Simulation summary

L12 CrPt3, (111) face
functional: r2SCAN
electron work function: 5.23 eV

Al3Se4 (aluminum selenide) in R-3m, #166, (0001) face
functional: r²SCAN+rVV10
electron work function: 4.60 eV

Nd2SiS in Cmcm, (101) surface
functional: r²SCAN+rVV10
electron work function: 2.85 eV

Hf2CN in R-3m, #166, (10-14) face
functional: r2SCAN
electron work function: 2.67 eV

Ni2As (nickel arsenide) in P-62m, #189, (30-32) face, spin polarisation off
functional: r2SCAN
electron work function: 4.76 eV

Mn2NbS6 (manganese niobium sulfide) in C2/m, #12, (001) face
functional: r²SCAN+rVV10
electron work function: 5.50 eV

intermetallic NbRh in P2/m, #10, (111) face
functional: r2SCAN
electron work function: 4.49 eV

intermetallic Pr2Ir3Al in P63/mmc, #194, (11-22) face
functional: r2SCAN
electron work function: 3.41 eV

La2AlGe2 in Immm, (110) surface
functional: r²SCAN+rVV10
electron work function: 3.00 eV

intermetallic Pd12SnBi3 in P4/mmm, #123, (112) face
functional: r2SCAN
electron work function: 4.37 eV

intermetallic TbPdGa2 in Cmcm, #63, (041) face
functional: r2SCAN
electron work function: 3.81 eV

ScNb2Si2 (scandium niobium silicide) in P4/mbm, #127, (111) face
functional: r2SCAN
electron work function: 4.15 eV

intermetallic YZr2Ga in Cmcm, #63, (010) face
functional: r²SCAN+rVV10
electron work function: 3.11 eV

intermetallic Ti4TaAl3 in I4/mcm, #140, (110) face
functional: r2SCAN
electron work function: 4.31 eV

intermetallic Co4Pt in P21/m, #11, (102) face
functional: r²SCAN+rVV10
electron work function: 4.92 eV

intermetallic Mn2Al5 in P63/mmc, #194, (21-32) face
functional: r2SCAN
electron work function: 4.22 eV

intermetallic Zr2Nb3Re in R-3m, #166, (01-12) face
functional: r2SCAN
electron work function: 3.56 eV

YPtGe (yttrium platinum germanide) in Pnma, #62, (100) face
functional: r2SCAN
electron work function: 2.51 eV

GaZr6N3 (gallium zirconium nitride) in P21/m, #11, (20-1) face
functional: r2SCAN
electron work function: 4.04 eV

intermetallic HfIrCu in Cmcm, #63, (100) face
functional: r2SCAN
electron work function: 4.25 eV

CoPtO2 in R-3m, (10-11) surface, no spin
functional: r2SCAN
electron work function: 4.51 eV

intermetallic Ag3AuCd in P21/m, #11, (21-1) face
functional: r2SCAN
electron work function: 4.39 eV

V5InC2 (vanadium indium carbide) in Immm, #71, (013) face
functional: r2SCAN
electron work function: 3.88 eV

Mn3N (manganese nitride) in P6322, #182, (11-21) face
functional: r2SCAN
electron work function: 4.07 eV

intermetallic Zr2Ag3 in P4/nmm, #129, (105) face
functional: r²SCAN+rVV10
electron work function: 4.08 eV

Ir2GaGe2 (iridium gallium germanide) in P-3m1, #164, (02-21) face
functional: r2SCAN
electron work function: 4.52 eV

Ta2B in I4/m, (103) surface
functional: r2SCAN
electron work function: 4.40 eV

intermetallic W2Mo in Fmmm, #69, (117) face
functional: r2SCAN
electron work function: 4.31 eV

intermetallic WAl in Fd-3m, #227, (111) face
functional: r2SCAN
electron work function: 4.63 eV

intermetallic SrZnBi2 in I4/mmm, #139, (118) face
functional: PBEsol
electron work function: 3.54 eV

intermetallic In2Bi in P63/mmc, #194, (11-20) face
functional: RPBE
electron work function: 3.79 eV

Ti6PtSb (titanium platinum antimonide) in Pm-3, #200, (221) face
functional: PBEsol
electron work function: 3.62 eV